| Formula | Case | Functional | Ground-state QTAIM charge of Cl [e] | Bader charge on Cl in the core-hole state, including the charge of the hole [e] | Bader electrons gained by the adsorbate upon core-hole creation (overestimates the charge transfer) | Peak-to-peak variation of the initial-state chlorine 2p3/2 shift among like atoms [eV] |
|---|---|---|---|---|---|---|
| hydroxyl-covered monoclinic HfO₂(-111) with OH densities of 2.3 nm⁻² (terminal) and 2.3 nm⁻² (bridging) | Cl atom (bonded to In, and to Hf of the surface; one of 2 alike) of intact adsorbed InCl3, coverage 0.76 per nm² | r2SCAN on r2SCAN+rVV10 geometries | -0.64 | 0.06 | 0.21 | 0.13 |